DFT-PBEsol run on BaSr2WO6 (C2/m) (remark: doubtful: the cell and its end members may not have kept one structure) finished: mixing energy relative to Ba3WO6 and Sr3WO6 in the C2/m structure = 55.40 meV atom⁻¹